Formula	Case	Theory	Remark	Result
aqueous cleavage of the Ge-O bond of Ge(GeH3)3-OGeH3 (a cluster model of germanium's native oxide) by acid hydrolysis with H3O⁺	plus 3 explicit H2O, etchant conc. 1 M, proceeding associatively	LC-ωPBE-D3(BJ)/SMD//B3LYP-D4	this method missed its lab check; the change with temperature is unreliable; rough, as its top isn't a saddle	common logarithm of the transition-state theory (TST) rate per bond per second in 1 molar etchant at 80 °C 6.5; common logarithm of the transition-state theory (TST) rate per bond per second in 1 molar etchant at 160 °C 6.0
[VO(C$_{6}$H$_{5}$O$_{2}$)$_{2}$(H$_{2}$O)$_{2}$]⁺ in aqueous solution	distorted octahedral, singlet, ligand bound by 2 phenolic O and 1 phenolic OH, protonated at coordinated phenolic O and phenolic O; ligand, in any protonation state: catecholate	ωB97M-V/SMD//B3LYP-D4 with no outer waters	-	IAO-derived charge on the vanadium atom 1.47 e; mean intrinsic atomic orbital charge per catecholate ligand -0.23 e; mean IAO partial charge on the H₂O ligands 0.19 e; IAO atomic charge of the oxido ligand -0.38 e; IAO charge on the most positive H 0.453 e
first transition state in the aqueous cleavage of the Si-O bond of SiF3-OH by H3PO4 with H3O⁺	3 further explicit waters, etchant at 1 mol/L, its parts already together, associative path; at this point: Si-O forms	ωB97M-V/SMD//B3LYP-D4	-	Wiberg bond index of the Si–O bond to the leaving group 0.80; intrinsic atomic orbital (IAO) charge on the Si center 2.06 e; leaving O atom charge (IAO) -0.90 e; Wiberg bond index of the forming Si–O bond 0.24
W-O bond cleavage of cluster WO$_{2}$(OH)-OWO$_{2}$OH (modelling WO$_{3}$) by aqueous oxalic acid	1 M etchant, 3 more waters treated explicitly, bond from the metal to the incoming group forms first	LC-ωPBE-D3(BJ)/SMD//B3LYP-D4	this method missed its lab check; the change with temperature is unreliable; the metal has fewer neighbors than in many solids, so may react far more easily than its film; the metal may hold too few waters; ωB97M-V's barriers on metals are below measured ones; forms with a further bridge, which can be much lower, were left out	common logarithm of the transition-state theory (TST) rate per bond per second in 1 molar etchant at 80 °C 7.0
ferroelectric Pca2_1 Hf$_{0.5}$Zr$_{0.5}$O$_{2}$(001) film sandwiched between O-terminated IrO$_{2}$(100) electrodes under short-circuit conditions	8 cation planes thick, ordered alloy, rutile IrO2 strained to fit the film, abrupt single-domain model, polarization counted from cubic fluorite, with 1/2 N added for each outermost cation at its top interface, polarized toward the top interface	spin-polarized r2SCAN+rVV10 on geometries relaxed without spin	the same calculation in HSE06 missed its lab check	Φ$_{n}$ (P pointing away from the interface) 3.50 eV; electron injection barrier at the electrode to which the polarization points 2.72 eV; Schottky barrier for holes Φ$_{Bp}$ (P away from the contact) 1.06 eV; hole barrier height for polarization directed toward the interface 1.85 eV
interstitial O near the interface of amorphous HfO2 on amorphous InGa3Zn2O8	0.7 Å into the amorphous HfO2 from interface 1, bonded to 1 O at charge +2, bonded to 2 Hf + 2 Zn at charge -2	HSE	one site in one model; includes a wider rearrangement of the stack; not converged with the cell's size; this method missed its lab check; includes rebonding	configuration coordinate displacement ΔQ for the 0/-2 transition 12.7 amu^½ Å
the first intermediate in the aqueous cleavage of the Si-Si bond of SiF3-Si(SiH3)(GeH3)2 (a cluster model of SiGe) by HF2⁻	3 further explicit waters, etchant at 1 mol/L, associative path; at this point: adduct	B3LYP-D4/C-PCM	-	interatomic distance r(Si-Si) for the bond to the departing group 2.345 Å
the gas-phase protolysis RuOF4 + HCOOH → RuO(HCOO)F3 + HF	-	PW6B95-D3(BJ)//ωB97X-D3(BJ)	the same calculation in ωB97M-V missed its lab check on transition metals' reaction enthalpies	reaction enthalpy ΔH$_{r}$ (298 K) -20.4 kJ mol⁻¹